First-principles data

[PBEsol] polar Pca2₁ Hf0.5Zr0.5O2 containing Sb on 12.5% of cation sites together with compensating O-site vacancies on 3.12% of O sites, zero external stress, single Hf14Zr14Sb4O62 SQS cell, concerted ferroelectric switching via tetragonal geometry (remark: the same calculation in r2SCAN+rVV10 missed its lab check; real films switch at far lower fields): intrinsic coercive field from the path's steepest slope (forward) = 15.0 MV/cm, intrinsic coercive field from the path's steepest slope (backward) = 8.6 MV/cm
[PBEsol] w-Al0.75Sc0.25N:Y with Y at 16.7% of cation sites, (0001) film, +3% biaxial strain, Al28Sc12Y8N48 SQS cell, homogeneous polarization switching via the h-BN-like structure (remark: the same calculation in r2SCAN+rVV10 missed its lab check; real films switch at far lower fields): intrinsic coercive field from the path's steepest slope (forward) = 8.6 MV/cm, intrinsic coercive field from the path's steepest slope (backward) = 8.7 MV/cm
[r2SCAN] ZrO2 (polar orthorhombic, Pca2_1) co-doped with Gd on 6.25% and Si on 3.12% of cation sites, with charge-compensating vacancies on 1.56% of the O sublattice, zero external stress, single Zr29Gd2SiO63 SQS cell, concerted ferroelectric switching via tetragonal geometry (remark: the same calculation in r2SCAN+rVV10 missed its lab check; real films switch at far lower fields): intrinsic coercive field from the path's steepest slope (forward) = 8.1 MV/cm, intrinsic coercive field from the path's steepest slope (backward) = 4.7 MV/cm
[r²SCAN+rVV10] polar orthorhombic (Pca21) HfO2 with Sn on 25% of the cation sites, stress-free, one quasi-random Hf24Sn8O64 cell, uniform polarization reversal through the tetragonal structure (remark: this method missed its lab check; the tetragonal structure is distorted; real films switch at far lower fields): intrinsic coercive field from the path's steepest slope (forward) = 23.0 MV/cm, intrinsic coercive field from the path's steepest slope (backward) = 13.2 MV/cm
[LDA] wurtzite AlN with B on 8.33% of the cation sites, with the dopants filling whole columns along c, stress-free, Al44B4N48 cell, uniform polarization reversal through the layered hexagonal structure (remark: the same calculation in r2SCAN+rVV10 missed its lab check; real films switch at far lower fields): intrinsic coercive field from the path's steepest slope (forward) = 33.9 MV/cm, intrinsic coercive field from the path's steepest slope (backward) = 33.8 MV/cm
[PBEsol] polar orthorhombic Hf0.5Zr0.5O2 with Si substituting for 6.25% of the cations, 0 GPa, one Hf15Zr15Si2O64 quasirandom supercell, spatially uniform +P to −P switching, cross-plane oxygen motion through Pbcm (remark: the same calculation in r2SCAN+rVV10 missed its lab check; real films switch at far lower fields): intrinsic coercive field from the path's steepest slope (forward) = 19.1 MV/cm, intrinsic coercive field from the path's steepest slope (backward) = 19.2 MV/cm
[r²SCAN+rVV10] w-Al0.75Sc0.25N:Gd with Gd at 4.17% of cation sites, zero stress, single Al34Sc12Gd2N48 SQS, homogeneous polarization switching via the nonpolar h-BN-like phase (remark: this method missed its lab check; real films switch at far lower fields): intrinsic coercive field from the path's steepest slope (forward) = 18.7 MV/cm, intrinsic coercive field from the path's steepest slope (backward) = 17.9 MV/cm
[PBEsol] polar Pca2₁ Hf0.5Zr0.5O2 containing Gd on 6.25% of cation sites together with compensating O-site vacancies on 1.56% of O sites, (111) thin film, in-plane biaxial strain +2%, one Hf15Zr15Gd2O63 quasirandom supercell, homogeneous ferroelectric switching with the path passing through the tetragonal polymorph (remark: the same calculation in r2SCAN+rVV10 missed its lab check; the tetragonal structure is distorted; real films switch at far lower fields): intrinsic coercive field from the path's steepest slope (forward) = 9.1 MV/cm, intrinsic coercive field from the path's steepest slope (backward) = 6.3 MV/cm
[r²SCAN+rVV10] polar orthorhombic ZrO2 with Ge substituting for 9.38% of the cations, 0 GPa, one Zr29Ge3O64 quasirandom supercell, spatially uniform +P to −P switching, cross-plane oxygen motion through Pbcm (remark: this method missed its lab check; the polar phase is strongly distorted; real films switch at far lower fields): intrinsic coercive field from the path's steepest slope (forward) = 17.1 MV/cm, intrinsic coercive field from the path's steepest slope (backward) = 18.0 MV/cm
[LDA] polar o-ZrO2 co-doped with cation-site Gd (3.12%) and anion-site F (1.56%), σ = 0, one Zr31GdO63F SQS supercell, coherent polarization reversal with polar/spacer layer exchange (remark: the same calculation in r2SCAN+rVV10 missed its lab check; real films switch at far lower fields): intrinsic coercive field from the path's steepest slope (forward) = 9.9 MV/cm, intrinsic coercive field from the path's steepest slope (backward) = 8.4 MV/cm
[r²SCAN+rVV10] HfO2 (polar orthorhombic, Pca2_1) co-doped with Al on 3.12% and Sc on 3.12% of cation sites, with charge-compensating vacancies on 1.56% of the O sublattice, 0 GPa, one Hf30AlScO63 quasirandom supercell, spatially uniform +P to −P switching, cross-plane oxygen motion through Pbcm (remark: this method missed its lab check; real films switch at far lower fields): intrinsic coercive field from the path's steepest slope (forward) = 18.8 MV/cm, intrinsic coercive field from the path's steepest slope (backward) = 15.5 MV/cm
[LDA] wurtzite AlN co-doped with Mg (4.17% of cation sites) and Hf (4.17% of cation sites), zero stress, single Al44Mg2Hf2N48 SQS, homogeneous polarization switching via the nonpolar h-BN-like phase (remark: the same calculation in r2SCAN+rVV10 missed its lab check; real films switch at far lower fields): intrinsic coercive field from the path's steepest slope (forward) = 23.0 MV/cm, intrinsic coercive field from the path's steepest slope (backward) = 22.7 MV/cm
[PBEsol] polar orthorhombic (Pca21) ZrO2, (111) film at +1% biaxial strain, uniform polarization reversal through the tetragonal structure (remark: the same calculation in r2SCAN+rVV10 missed its lab check; real films switch at far lower fields): intrinsic coercive field from the path's steepest slope (forward) = 10.0 MV/cm, intrinsic coercive field from the path's steepest slope (backward) = 10.5 MV/cm
[r²SCAN+rVV10] polar orthorhombic (Pca21) ZrO2 with Al on 6.25% of the cation sites and compensating vacancies on 1.56% of the O sites, (111) film at +2% biaxial strain, one quasi-random Zr30Al2O63 cell, uniform polarization reversal with oxygen crossing the cation planes, through Pbcm (remark: this method missed its lab check; the polar phase is strongly distorted; real films switch at far lower fields): intrinsic coercive field from the path's steepest slope (forward) = 12.9 MV/cm, intrinsic coercive field from the path's steepest slope (backward) = 15.0 MV/cm
[r2SCAN] polar orthorhombic (Pca21) Hf0.5Zr0.5O2 with Ta on 6.25% of the cation sites and N on 3.12% of the anion sites, stress-free, one quasi-random Hf15Zr15Ta2O62N2 cell, uniform polarization reversal with oxygen crossing the cation planes, through Pbcm (remark: the same calculation in r2SCAN+rVV10 missed its lab check; real films switch at far lower fields): intrinsic coercive field from the path's steepest slope (forward) = 16.8 MV/cm, intrinsic coercive field from the path's steepest slope (backward) = 16.8 MV/cm
[PBEsol] polar orthorhombic HfO2 (space group Pca2₁), (011) film, ε_biax = +3%, homogeneous ferroelectric switching, layer-swapping path (polar to spacer, spacer to polar) (remark: the same calculation in r2SCAN+rVV10 missed its lab check; real films switch at far lower fields): intrinsic coercive field from the path's steepest slope (forward) = 9.1 MV/cm, intrinsic coercive field from the path's steepest slope (backward) = 9.1 MV/cm
[PBEsol] wurtzite AlN with Lu on 16.7% of the cation sites, (0001) film at -2% biaxial strain, one quasi-random Al40Lu8N48 cell, uniform polarization reversal through the layered hexagonal structure (remark: the same calculation in r2SCAN+rVV10 missed its lab check; real films switch at far lower fields): intrinsic coercive field from the path's steepest slope (forward) = 38.8 MV/cm, intrinsic coercive field from the path's steepest slope (backward) = 38.6 MV/cm
[r2SCAN] wurtzite AlN with Er on 41.7% of the cation sites, stress-free, one quasi-random Al28Er20N48 cell, uniform polarization reversal through the layered hexagonal structure (remark: the same calculation in r2SCAN+rVV10 missed its lab check; real films switch at far lower fields): intrinsic coercive field from the path's steepest slope (forward) = 16.2 MV/cm, intrinsic coercive field from the path's steepest slope (backward) = 18.9 MV/cm
[r2SCAN] polar orthorhombic Hf0.5Zr0.5O2 with Ge substituting for 6.25% of the cations, (111) thin film, in-plane biaxial strain -1%, one Hf15Zr15Ge2O64 quasirandom supercell, homogeneous ferroelectric switching with the path passing through the tetragonal polymorph (remark: the same calculation in r2SCAN+rVV10 missed its lab check; the tetragonal structure is distorted; real films switch at far lower fields): intrinsic coercive field from the path's steepest slope (forward) = 7.2 MV/cm, intrinsic coercive field from the path's steepest slope (backward) = 8.3 MV/cm
[LDA] polar orthorhombic (Pca21) ZrO2 with Ge on 6.25% of the cation sites, (111) film at 0% biaxial strain, one quasi-random Zr30Ge2O64 cell, uniform polarization reversal with the polar and spacer layers swapping roles (remark: the same calculation in r2SCAN+rVV10 missed its lab check; real films switch at far lower fields): intrinsic coercive field from the path's steepest slope (forward) = 6.3 MV/cm, intrinsic coercive field from the path's steepest slope (backward) = 6.3 MV/cm
[r²SCAN+rVV10] polar orthorhombic (Pca21) ZrO2 with Mg on 3.12% of the cation sites and compensating vacancies on 1.56% of the O sites, (001) film at +2% biaxial strain, one quasi-random Zr31MgO63 cell, uniform polarization reversal with the polar and spacer layers swapping roles (remark: this method missed its lab check; the path passes a structure below both polar states; real films switch at far lower fields): intrinsic coercive field from the path's steepest slope (forward) = 30.4 MV/cm, intrinsic coercive field from the path's steepest slope (backward) = 21.7 MV/cm
[r2SCAN] polar Pca2₁ ZrO2 containing Gd on 6.25% of cation sites together with compensating O-site vacancies on 1.56% of O sites, (001) thin film, in-plane biaxial strain -2%, one Zr30Gd2O63 quasirandom supercell, homogeneous ferroelectric switching with the path passing through the tetragonal polymorph (remark: the same calculation in r2SCAN+rVV10 missed its lab check; real films switch at far lower fields): intrinsic coercive field from the path's steepest slope (forward) = 7.5 MV/cm, intrinsic coercive field from the path's steepest slope (backward) = 5.8 MV/cm
[PBEsol] wurtzite AlN with La on 25% of the cation sites, stress-free, one quasi-random Al36La12N48 cell, uniform polarization reversal through the layered hexagonal structure (remark: the same calculation in r2SCAN+rVV10 missed its lab check; real films switch at far lower fields): intrinsic coercive field from the path's steepest slope (forward) = 34.9 MV/cm, intrinsic coercive field from the path's steepest slope (backward) = 34.8 MV/cm
[r²SCAN+rVV10] wurtzite ZnO with Na on 4.17% of the cation sites and Sc on 4.17% of the cation sites, stress-free, one quasi-random Zn44Na2Sc2O48 cell, uniform polarization reversal through the layered hexagonal structure (remark: this method missed its lab check; real films switch at far lower fields): intrinsic coercive field from the path's steepest slope (forward) = 13.2 MV/cm, intrinsic coercive field from the path's steepest slope (backward) = 12.5 MV/cm